First-principles data

At the LAK on r2SCAN geometries level, an O atom (bonded to 1 In, 1 Ga and 1 Zn; 2.82 Å from the defect) at an O vacancy (charge 0; the missing O was bonded to 2 In and 1 Ga; nearest metals In at 1.4 Å, Ga at 1.7 Å, In at 2.2 Å, Ga at 3.7 Å and Ga at 3.7 Å) in InGaZnO4 in the amorphous phase (remark: such values missed their lab check; a learned potential made the glass) shows a ¹⁷O quadrupole coupling constant (C_Q) of 4.84 MHz.